Calculated properties

HSE06 on r2SCAN geometries run on amorphous mixed oxide of indium, gallium and zinc in the atomic proportions 10:1:1, In atom (bonded to 5 O; 3.94 Å from the defect) at an O vacancy holding one H (charge +1; as H on metal; the missing O was bonded to 3 In and 1 Zn; nearest metals In at 2.2 Å, In at 2.3 Å, Zn at 2.7 Å, In at 2.7 Å and Zn at 3.6 Å) (remark: such values missed their lab check, which had only other elements; a learned potential made the glass) finished: ¹¹⁵In C_Q = 189 MHz
r2SCAN with semicore states run on amorphous mixed oxide of indium, gallium and zinc in the atomic proportions 5:1:3, In atom (bonded to 6 O at 2.09 to 2.37 Å), non-defective cell, melt-quench realization 5 (remark: such values missed their lab check, which had only other elements; a learned potential made the glass) finished: ¹¹⁵In C_Q = -282 MHz
LAK on r2SCAN geometries run on amorphous In-Zn oxide (In:Zn = 5:1), In atom (bonded to 6 O; 3.81 Å from the defect) at interstitial H (charge -1; as H on metal; nearest metals In at 1.9 Å, In at 1.9 Å, In at 3.1 Å, In at 3.3 Å and Zn at 3.4 Å) (remark: such values missed their lab check, which had only other elements; a learned potential made the glass; usually not the lowest form at this charge) finished: ¹¹⁵In C_Q = 216 MHz
r2SCAN with semicore states run on amorphous In-Ga-Zn oxide (In:Ga:Zn = 3:1:1), In atom (bonded to 5 O at 2.07 to 2.23 Å), defect-free, quenched sample 6 (remark: such values missed their lab check, which had only other elements; a learned potential made the glass) finished: ¹¹⁵In C_Q = -178 MHz
LAK on r2SCAN geometries run on amorphous ternary oxide containing indium and zinc in a mole ratio of 1 to 1, In atom (bonded to 5 O and 1 H; to 5 O without the defect; 2.08 Å from the defect) at an O vacancy with one H 3.4 Å away (charge -1; as H on metal; the missing O was bonded to 3 In and 1 Zn; the metals nearest to the vacant site are Zn at 1.6 Å, In at 1.9 Å, In at 1.9 Å, In at 2.8 Å and In at 3.4 Å) (remark: such values missed their lab check, which had only other elements; a learned potential made the glass; it may ionize in a larger cell; metals trap two of the electrons, and in HSE06 such forms are almost never as stable as charge +1) finished: ¹¹⁵In C_Q = -146 MHz
r2SCAN with semicore states run on amorphous mixed oxide of indium, gallium and zinc in the atomic proportions 4:1:1, In atom (bonded to 5 O at 2.10 to 2.34 Å), non-defective cell, melt-quench realization 5 (remark: such values missed their lab check, which had only other elements; a learned potential made the glass) finished: ¹¹⁵In C_Q = 208 MHz
HSE06 on r2SCAN geometries run on amorphous ternary oxide containing indium and gallium in a mole ratio of 2 to 1, In atom (bonded to 6 O; 3.73 Å from the defect) at an O vacancy (charge +2; the missing O was bonded to 3 In; nearest metals In at 1.8 Å, In at 2.1 Å, In at 2.5 Å, In at 3.3 Å and Ga at 3.3 Å) (remark: such values missed their lab check, which had only other elements; a learned potential made the glass; includes a lasting rearrangement of the glass) finished: ¹¹⁵In C_Q = -235 MHz
r2SCAN with semicore states run on amorphous mixed oxide of indium, gallium and zinc in the atomic proportions 1:3:6, In atom (bonded to 5 O at 2.02 to 2.20 Å), non-defective cell, melt-quench realization 7 (remark: such values missed their lab check, which had only other elements; a learned potential made the glass) finished: ¹¹⁵In C_Q = 180 MHz